Calculated properties

compound & symmetry & system & theory & result \\
\hline
PtNa$_{2}$O$_{2}$ & Immm & -1.2% biaxial strain in the (001) plane & GGA-PBEsol & effective mass of electrons 0.84 m_e \\
CoSbS & P213 & - & GGA-PBE & effective mass of electrons 4.03 m_e \\
antiperovskite Ni$_{2}$Fe$_{2}$N & P4/mmm & +2.4% biaxial strain in the (001) plane & MACE-MPA-0 (machine-learned potential) & strain energy 8.516 meV/atom; direction-averaged in-plane stress σ$_{ip}$ (positive for tension) 5.462 GPa \\
GaInS$_{2}$ & P$\bar{6}$m2 & - & PBE+D3(BJ) & min. optical phonon freq. at Γ (imag. as negative) 21.24 1/cm \\
NaCl-type NaBr & - & +1.5% biaxial strain in the (111) plane, other dimensions held & GGA-PBE & strain energy 1.031 meV/atom; direction-averaged in-plane stress σ$_{ip}$ (positive for tension) 0.651 GPa \\
PtCoFe$_{2}$ & Pmm2 & -0.8% biaxial strain in the (001) plane & GGA-PBE & D(E) averaged from about 0.4 eV below to about 0.4 eV above E$_{F}$ 0.709 states/eV per atom; electron spin polarization in an energy window around E$_{F}$ -52.34 %; max. atomic spin moment m$_{s}$ 2.876 μB \\
ZnP$_{3}$ & R$\bar{3}$m & - & GGA-PBEsol & D(E) averaged from about 0.2 eV below to about 0.2 eV above E$_{F}$ 0.513 states/eV per atom \\
WSnS$_{2}$Se$_{2}$ & P3m1 & - & rev-vdW-DF2 & D(E) averaged from about 0.2 eV below to about 0.2 eV above E$_{F}$ 0.303 states/eV per atom \\